First-principles data

compound & system & method & remark & result \\
\hline
a free-standing (112) film of 16 cation layers cut from tetragonal (P42/nmc) HfO2 & indexed on a 3.6 × 3.6 × 5.2 Å cell, bare, held to its symmetry & r2SCAN+rVV10 & not checked against measurements; keeps its phase only while its symmetry is held; the k-mesh can miss a band edge & ionisation energy I (mean of top and bottom faces) 5.61 eV; electron affinity χ (two-surface average) 1.46 eV; theoretical energy band gap (counting any surface states) 4.2 eV \\
freestanding Hf$_{0.5}$Zr$_{0.5}$O$_2$ membrane with (001) faces and 2 cation layers, derived from the tetragonal P42/nmc polymorph & indexed on a 3.6 × 3.6 × 5.2 Å cell, Hf and Zr in alternate planes, in-plane lattice relaxed, with areas as cut, bare, held to its symmetry & HSE06 on r2SCAN+rVV10 geometries & this method missed its lab check; keeps its phase only while its symmetry is held; the k-mesh can miss a band edge & ionisation energy from the bulk band edge (mean of both faces) 8.74 eV \\
polar o-phase (Pca21) ZrO$_2$ (010) film with 6 layers of metal ions and vacuum on both sides & polar axis c, 2×1 cell, bare & one-shot HSE06 on r2SCAN+rVV10 orbitals and geometries & this method missed its lab check; the k-mesh can miss a band edge & ionisation energy from the bulk band edge (mean of both faces) 9.03 eV \\